First-principles data

At the DFT (PBEsol) level, the (010) orthorhombic Mg5Sn2 surface (Ibam, no. 72) (14.1 Å thin film) (remark: doubtful) shows a density of states within about 0.2 eV of the Fermi level of 0.441 states/eV per atom.

According to LAK, the neutral Ge vacancy (site 1 of 3) in monoclinic Ge3N8Si3 (Cc, no. 9) (supercell size: 28 atoms, reference: pure elements) (remark: doubtful: it includes the strain energy of another functional's geometry) has a formation energy of 7.4 eV.

According to hybrid DFT (HSE06), the (100) surface of Cu2InSn (Pmmn) (8.1 Å film) (remark: doubtful) has a density of states within about 0.2 eV of the Fermi level of 0.363 states/eV per atom.

At the rigid-ion Morse (force field) level, the (010) monoclinic O7Sc2Zr2 surface (C2/m, no. 12) (4.4 Å thin film) shows a surface energy of 1.3 J/m².

At the DFT (r2SCAN) level, Mg substituting for Zn in ZrAgZn2 (Fm-3m) (1 in 16) shows a lattice constant a of 6.450 Å, a mean distance from the doped site to its 8 nearest neighbours of 2.876 Å and a change in volume per atom of 1.066 %.

At the DFT (r2SCAN) level, substitutional Fe on the Co site in monoclinic CoNi4Pd3 (C2/m, no. 12) (1/4 substitution) shows a substitution energy of -0.5 eV.

According to TASK, substitutional In on the Pt site in rhombohedral Ba4O6Pt (R-3c, no. 167) (1/4 substitution) (remark: doubtful) has a net spin moment of the cell of 0.930 μB.

According to DFT (PBEsol), orthorhombic Cd6MgS6Se2Zn (Fmm2, no. 42) has an electron effective mass of 0.12 electron masses.

According to DFT (r2SCAN), the (100) orthorhombic La3Mn2N5 surface (Immm, no. 71) (3.6 Å thin film) (remark: not the ground state) has a largest spin moment on one atom of 3.416 μB.

At the MS1 level, Ga substituting for Cd (next to 1 Se and 5 Te) in Cd2SeTe (P4/nmm) (6.25% Ga) shows a density of states within about 0.4 eV of the Fermi level of 0.200 states/eV per atom.

According to PET-OMat-S (machine-learned potential), substitutional Ni on the Pt site in monoclinic Pt4W (C2/m, no. 12) (1/24 substitution) has a substitution energy of 0.1 eV.

At the hybrid DFT (HSE06) level, a neutral Ag antisite on the As site in tetragonal AgAsCaO4 (I-4, no. 82) (28-site supercell) shows a calculated widest gap near the Fermi level of 1.980 eV and a calculated gap between filled and empty levels of 0.871 eV.

According to DFT (PBEsol), the neutral As vacancy (site 3 of 3) in tetragonal As4Co3La2Pt (P-4m2, no. 115) (30-site supercell) has a density of states within about 0.4 eV of the Fermi level of 0.674 states/eV per atom, a spin polarisation near the Fermi level of -9.38 %, a net spin moment of the cell of 3.361 μB and a largest spin moment on one atom of 1.066 μB.

According to AM05, a neutral Ca antisite on the Hf site in hexagonal Al2CaCu4Hf (P-6m2, no. 187) (supercell size: 32 atoms, reference: pure elements) (remark: doubtful: it includes the strain energy of another functional's geometry) has a formation energy of 1.0 eV.

According to r²SCAN+rVV10, the (10-10) trigonal Ge4Rh surface (P3121, no. 152) (3.6 Å thin film) has a work function of 4.7 eV.

At the hybrid DFT (HSE06) level, the (101) tetragonal MgZr surface (P4/nmm, no. 129) (8.7 Å thin film) shows a calculated band gap of 0.0 eV.